Within r2SCAN+rVV10, the reaction O-H* + Si(nPr)(OMe)3 → O-Si(OMe)3* + C3H8 (first ligand exchange) on silanol-terminated SiO2(101) in the α-cristobalite structure, α_OH = 4.9 OH/nm² (single silanols only) (slab model with a 1.63 nm² lateral cell) (remark: this method missed its lab check on barriers; a higher saddle may lie on the way) is found to have an activation barrier (from the adsorbed state) of 2.04 eV, a transition-state energy (relative to the separated reactants) of 0.89 eV and a reverse barrier (from the adsorbed products) of 2.99 eV.
Within RPBE//r2SCAN+rVV10, the reaction BH3(g) + Cl* → BH2* + HCl(g) (exchange with a surface group; the two bonds swap partners) at a surface Si atom on Si(001)-2×1 with Cl termination (simulation box cross-sectional area: 2.36 nm2) (remark: not checked against measurements) is found to have an activation barrier (from the adsorbed state) of 2.07 eV, a transition-state energy (relative to the separated reactants) of 2.19 eV, a reverse barrier (from the adsorbed products) of 1.40 eV and an overall barrier (largest rise from any state to a later one, desorption included) of 2.19 eV.